isolated slab with 8 metal-atom layers built from bulk P21/c Hf0.5Zr0.5O2 in the (011) orientation, Hf/Zr on alternate atomic planes, both surfaces substituted, each with 1 × (3 O → 2 N) per 38 Å² cell
functional: HSE06 on r2SCAN+rVV10 geometries
remark: not checked against measurements
surface energy (mean of both faces, relative to the crystal and free NH3 and H2O at 0 K): 3.41 J/m2
energy relative to the bulk monoclinic (P21/c) phase and free NH3 and H2O at 0 K: 1000.4 meV per cation
energy change from the bare film (per 3 O replaced by 2 N, taking up NH3 and giving off H2O, negative if favorable): 4.379 eV
magnitude of the difference between its faces' vacuum levels: 0.04 eV
change in ionisation energy from the bare film (from the bulk band edge, mean of both faces): -1.07 eV

freestanding (100)-oriented antipolar Pbca HfO2 thin film with a thickness of 6 cation layers, indices in the a, b, c = 10.0, 5.2, 5.0 Å setting, adsorbate-free
functional: r2SCAN+rVV10
remark: not checked against measurements; it may have no barrier to the lower form; only metastable
surface energy (mean of both faces): 2.37 J/m2
energy relative to the bulk monoclinic (P21/c) phase: 672.4 meV per cation
energy above the lowest structure found for this film: 101 meV per cation
magnitude of the difference between its faces' vacuum levels: 0.00 eV